Computed values

Q: What does r2SCAN give for Sc2Mg (Cmcm)?
A: The wavenumber of the lowest-lying optical phonon at the Brillouin zone centre (negative if imaginary) is 78.24 cm⁻¹.

Q: What does PBEsol give for AgSbTe (C2/c) (remark: doubtful)?
A: The hole conductivity effective mass (directional harmonic mean) is 0.219 m_e.

Q: What does r2SCAN give for Zn4S3Te (Cm)?
A: The cell volume per atom is 21.7 Å³/atom.

Q: What does SevenNet-l3i5 (machine-learned potential) give for In3GaSbPAs2 (Cm)?
A: The vL (polycrystal) is 3.824 km s⁻¹, the transverse wave speed cT in a polycrystalline solid is 2.041 km s⁻¹ and the Debye temperature derived from elastic moduli is 221.1 K.